When grain boundary diffusion of Cl along the Σ7 (321)[-111] symmetric tilt boundary in fcc Rh is calculated with DFT (r2SCAN) (remark: this method missed its lab check), the migration barrier of the pair of substitutional Cl and a vacancy on Rh sites (along [-111]) is 1.59 eV, the migration barrier of the pair of substitutional Cl and a vacancy on Rh sites (along [1-45]) is 1.73 eV, the migration barrier of the Cl interstitial or interstitialcy (along [-111]) is 0.94 eV and the migration barrier of the Cl interstitial or interstitialcy (along [1-45]) is 0.94 eV.